DFT results

RPBE on rescaled rev-vdW-DF2 geometries predicts that Hf substituting for one Zr atom at a depth of 4.6 Å in Si-terminated ZrSi2(021) (axes c < a < b) (remark: the same calculation in rev-vdW-DF2 missed its lab check on pure metals) has a Hf_Zr defect formation energy with chemical potentials from solid Hf and solid Zr of 0.27 eV.
r²SCAN+rVV10 on rescaled rev-vdW-DF2 geometries predicts that the Ru(10-11) slab with a single As-for-Ru substitution at 4.4 Å depth (remark: the same calculation in rev-vdW-DF2 missed its lab check on pure metals) has an energy change on replacing one ruthenium atom with arsenic drawn from gaseous AsH3 less 3/2 H2, the removed atom going to solid ruthenium of 0.14 eV.